First-principles data

With PET-OMat-S (machine-learned potential), we obtain for SnGe<sub>4</sub>STe<sub>2</sub>Se<sub>2</sub> (#6) (remark: doubtful) an energy of mixing from SnGe4SSe4 and SnGe4STe4 in the R3m structure of 9.467 meV/atom.